Simulation summary

ScGeSbSe4 in R3m, neutral Se vacancy (next to 3 Sc), 28-atom cell
functional: r2SCAN+rVV10
density of states within about 0.4 eV of the Fermi level: 0.264 states/eV per atom

IrCo4Al5 in P4/mmm, no. 123, (110) slab, d_slab = 8.1 Å
functional: MACE-MPA-0 (machine-learned potential)
surface energy: 2.04 J/m²

Mg4HfZr3Rh4Ga4 in P-43m, no. 215
functional: r2SCAN
remark: doubtful: the k-mesh, or the interpolation on it, may be too coarse
reflectance at 589 nm: 44.31 %
refractive index at 589 nm: 3.027
extinction coefficient at 589 nm: 2.350

LuCd, (110) film, about 13 Å thick, with Pd for the outermost Cd
functional: r2SCAN
density of states within about 0.2 eV of the Fermi level: 0.635 states/eV per atom